Calculated properties

Y3Pd2Al9 (Immm)
functional: r²SCAN
average Bader volume of Y: 16.1 Å³
average Bader volume of Pd: 27.4 Å³
average Bader volume of Al: 17.5 Å³